Compound & Space group & Functional & Remark & Formation energy per atom [eV atom⁻¹] & experimental value \\
\hline
La$_{2}$ZnSi & Fm$\bar{3}$m & optB88-vdW & - & -0.5 & - \\
NaBeP & P-6m2 & DFT (LDA) & - & -0.5 & - \\
Ga$_{4}$Al$_{2}$SbAs$_{5}$ & C2 & DFT (r2SCAN) & - & 0.0 & - \\
Pt$_{2}$B & P6$_{3}$/mmc & DFT (LDA) & - & -0.2 & - \\
BeCd$_{2}$O$_{3}$ & Imm2 & r2SCAN+rVV10 & - & -1.7 & - \\
LiAgAl$_{2}$Se$_{3}$Te & P1 & PET-OMAD-S (machine-learned potential) & - & -0.7 & - \\
TiHfSSe3 & P3m1 & BEEF-vdW & - & -1.3 & - \\
BSiGeP & Cc & hybrid DFT (HSE06) & - & -0.1 & - \\
AuCuSb & F$\bar{4}$3m & rSCAN & - & 0.1 & - \\
Co$_{2}$CuAl$_{3}$ & Cmmm & hybrid DFT (HSE06) & - & -0.3 & - \\
YAlO$_{3}$ & P6$_{3}$cm & DFT (PBEsol) & - & -3.3 & YAlO3 (perovskite, Pnma): formation enthalpy = -1813.4 kJ/mol, or -3.7589 eV/atom (298 K) \\
YAgS$_{2}$ & C2/m & PET-OMAD-S (machine-learned potential) & - & -1.4 & - \\
Sr$_{2}$ZnBi$_{2}$ & Cmc2$_{1}$ & SOGGA11 & - & -0.8 & - \\
CsCaInBr2Cl4 & C2 & DFT (r2SCAN) & - & -2.0 & - \\
Cd$_{5}$STe$_{4}$ & Imm2 & DFT (PBEsol) & - & -0.4 & - \\
Mg$_{3}$Sc$_{4}$Rh & P4/mmm & SOGGA11 & - & -0.3 & - \\
In$_{2}$BNSb$_{2}$ & Cm & PET-OMat-S (machine-learned potential) & - & 0.1 & - \\
In$_{2}$BAl$_{2}$Sb$_{5}$ & Imm2 & r2SCAN+SOC & - & 0.0 & - \\
Rb$_{2}$K$_{2}$Na$_{4}$SeS$_{3}$ & I4mm & optB88-vdW & doubtful: it includes the strain energy of another functional's geometry & -1.3 & - \\
Ta$_{3}$Rh$_{5}$ & Cmmm & r2SCAN+rVV10 & - & -0.6 & - \\
AlYPd2 & P4/mmm & DFT (LDA) & - & -0.8 & - \\
TaW$_{3}$Mo$_{2}$ & Cmm2 & SOGGA & - & 0.0 & - \\
NbRuGe & P-6m2 & SCAN & - & -0.5 & - \\
Ru4NiPd3P4 & P-43m & BEEF-vdW & - & -0.4 & - \\